Q: What does DFT (r2SCAN) give for CaRuSb2Te6 in P2/m, No. 10?
A: The total magnetic moment per atom is 0.0 μ_B/atom.

Q: What does DFT (r2SCAN) give for CrFe2P3 in Pnma, No. 62?
A: The total magnetic moment per atom is 0.0 μ_B/atom.

Q: What does r²SCAN+rVV10 give for NbBi2Sb in C2/m, No. 12?
A: The total magnetic moment per atom is 0.0 μ_B/atom.

Task: estimate the DFT-PBEsol result for SrSn2 in R-3m, No. 166.
Answer: total magnetic moment per atom 0.0 μ_B/atom

Q: What does r²SCAN+rVV10 give for NiIr2S4 in Fd-3m?
A: The total magnetic moment per atom is 0.0 μ_B/atom.

Task: estimate the DFT (LDA) result for FePdAl2 in Fm-3m, No. 225 (remark: the magnetic order is undecided).
Answer: total magnetic moment per atom 0.0 μ_B/atom

Q: What does DFT (r2SCAN) give for Cu2AuGe in Cmmm, No. 65?
A: The total magnetic moment per atom is 0.0 μ_B/atom.

Task: estimate the DFT (r2SCAN) result for Sc3NiC4 in Immm, No. 71.
Answer: total magnetic moment per atom 0.0 μ_B/atom

Q: What does r²SCAN+rVV10 give for LaAgMgSe3 in Pnma?
A: The total magnetic moment per atom is 0.0 μ_B/atom.

Q: What does r²SCAN+rVV10 give for Ti3NbP5 in C2/m, No. 12?
A: The total magnetic moment per atom is 0.0 μ_B/atom.

Task: estimate the DFT (r2SCAN) result for SrNbVO6 in P2_1/c, No. 14.
Answer: total magnetic moment per atom 0.0 μ_B/atom

Task: estimate the DFT-PBEsol result for Co10Be11Al5 in P4/mmm, No. 123.
Answer: total magnetic moment per atom 0.0 μ_B/atom

Task: estimate the DFT (r2SCAN) result for fluorite-type PbO2.
Answer: total magnetic moment per atom 0.0 μ_B/atom

Task: estimate the DFT (r2SCAN) result for La3Rh3Sb4 in I-43d.
Answer: total magnetic moment per atom 0.0 μ_B/atom

Q: What does r²SCAN+U give for YCr2Mo5O12 in R3, No. 146?
A: The total magnetic moment per atom is 0.1 μ_B/atom.

Task: estimate the r²SCAN+rVV10 result for IrWSe5 in P2_1, No. 4 (remark: the magnetic order is undecided).
Answer: total magnetic moment per atom 0.0 μ_B/atom

Q: What does DFT (r2SCAN) give for La6O8(O2) in P2_1/c, No. 14?
A: The total magnetic moment per atom is 0.0 μ_B/atom.

Task: estimate the DFT (r2SCAN) result for MnVO2 in R-3m, No. 166.
Answer: total magnetic moment per atom 0.0 μ_B/atom

Q: What does r²SCAN+rVV10 give for Ag3ScZrTe5 in C2221?
A: The total magnetic moment per atom is 0.0 μ_B/atom.

Task: estimate the r²SCAN+U+rVV10 result for Co5TeO8 in R-3m, No. 166.
Answer: total magnetic moment per atom 0.2 μ_B/atom

Task: estimate the r²SCAN+U result for CrP2O7 in P21/c.
Answer: total magnetic moment per atom 0.2 μ_B/atom

Task: estimate the r²SCAN+rVV10 result for Ni2Pd in P-3m1.
Answer: total magnetic moment per atom 0.6 μ_B/atom

Task: estimate the DFT (r2SCAN) result for Co3Ni4Pt in Pmmm, No. 47.
Answer: total magnetic moment per atom 1.2 μ_B/atom

Task: estimate the DFT (r2SCAN) result for TcO2 in P4_2/mnm, No. 136.
Answer: total magnetic moment per atom 0.0 μ_B/atom